Compound; Space group; Theory; Result
Nb3Fe8Al; P3m1; DFT (r2SCAN); "11 component of the elastic stiffness tensor in Voigt notation 290 GPa; 12 component of the elastic stiffness tensor in Voigt notation 100 GPa; 13 component of the elastic stiffness tensor in Voigt notation 91.9 GPa; 33 component of the elastic stiffness tensor in Voigt notation 308 GPa; 44 component of the elastic stiffness tensor in Voigt notation 71.2 GPa; 14 component of the elastic stiffness tensor in Voigt notation 0.1 GPa"
BaRhIn2; Cmcm; DFT (r2SCAN); "11 component of the elastic stiffness tensor in Voigt notation 94.4 GPa; 12 component of the elastic stiffness tensor in Voigt notation 28.5 GPa; 13 component of the elastic stiffness tensor in Voigt notation 67.3 GPa; 22 component of the elastic stiffness tensor in Voigt notation 46.3 GPa; 23 component of the elastic stiffness tensor in Voigt notation 28.6 GPa; 33 component of the elastic stiffness tensor in Voigt notation 88.2 GPa"
NiCr(PO4)2; P2_1/m; r2SCAN+U; "44 component of the elastic stiffness tensor in Voigt notation 66.4 GPa; 55 component of the elastic stiffness tensor in Voigt notation 48.5 GPa; 66 component of the elastic stiffness tensor in Voigt notation 51.7 GPa; 15 component of the elastic stiffness tensor in Voigt notation -10.1 GPa; 25 component of the elastic stiffness tensor in Voigt notation -11.3 GPa; 35 component of the elastic stiffness tensor in Voigt notation 0.3 GPa"
C18H12CuIN6S2; P-1; r2SCAN+rVV10; "44 component of the elastic stiffness tensor in Voigt notation 11.8 GPa; 55 component of the elastic stiffness tensor in Voigt notation 6.4 GPa; 66 component of the elastic stiffness tensor in Voigt notation 3.0 GPa; 14 component of the elastic stiffness tensor in Voigt notation -2.0 GPa; 15 component of the elastic stiffness tensor in Voigt notation -2.2 GPa; 16 component of the elastic stiffness tensor in Voigt notation 2.2 GPa"
CoMn5S8; F-43m; DFT (r2SCAN); "11 component of the elastic stiffness tensor in Voigt notation 80.2 GPa; 12 component of the elastic stiffness tensor in Voigt notation 67.8 GPa; 44 component of the elastic stiffness tensor in Voigt notation 41.1 GPa"
Pd7Cu2; C2/m; DFT (r2SCAN); "11 component of the elastic stiffness tensor in Voigt notation 218 GPa; 12 component of the elastic stiffness tensor in Voigt notation 165 GPa; 13 component of the elastic stiffness tensor in Voigt notation 161 GPa; 22 component of the elastic stiffness tensor in Voigt notation 213 GPa; 23 component of the elastic stiffness tensor in Voigt notation 158 GPa; 33 component of the elastic stiffness tensor in Voigt notation 214 GPa"
Sr11Ge4N6; P4/nbm; DFT (r2SCAN); "11 component of the elastic stiffness tensor in Voigt notation 90.1 GPa; 12 component of the elastic stiffness tensor in Voigt notation 30.3 GPa; 13 component of the elastic stiffness tensor in Voigt notation 27.3 GPa; 33 component of the elastic stiffness tensor in Voigt notation 74.7 GPa; 44 component of the elastic stiffness tensor in Voigt notation 33.6 GPa; 66 component of the elastic stiffness tensor in Voigt notation 42.4 GPa"
NiCuAuZn; Pmmm; DFT (r2SCAN); "44 component of the elastic stiffness tensor in Voigt notation 94.3 GPa; 55 component of the elastic stiffness tensor in Voigt notation 78.3 GPa; 66 component of the elastic stiffness tensor in Voigt notation 85.7 GPa"
Ba2Zn3In5; Ibam; DFT (r2SCAN); "44 component of the elastic stiffness tensor in Voigt notation 32.1 GPa; 55 component of the elastic stiffness tensor in Voigt notation 33.9 GPa; 66 component of the elastic stiffness tensor in Voigt notation 29.2 GPa"
ZrSiP2; Pm; DFT (r2SCAN); 46 component of the elastic stiffness tensor in Voigt notation 0.4 GPa
Pd2Cu2Au5; P-1; DFT (r2SCAN); "24 component of the elastic stiffness tensor in Voigt notation 0.7 GPa; 25 component of the elastic stiffness tensor in Voigt notation 14.1 GPa; 26 component of the elastic stiffness tensor in Voigt notation -2.0 GPa; 34 component of the elastic stiffness tensor in Voigt notation -4.8 GPa; 35 component of the elastic stiffness tensor in Voigt notation 0.4 GPa; 36 component of the elastic stiffness tensor in Voigt notation -2.5 GPa"
Ca2LaRuC4; C2/m; DFT (r2SCAN); "11 component of the elastic stiffness tensor in Voigt notation 195 GPa; 12 component of the elastic stiffness tensor in Voigt notation 6.5 GPa; 13 component of the elastic stiffness tensor in Voigt notation 71.0 GPa; 22 component of the elastic stiffness tensor in Voigt notation 134 GPa; 23 component of the elastic stiffness tensor in Voigt notation 56.2 GPa; 33 component of the elastic stiffness tensor in Voigt notation 109 GPa"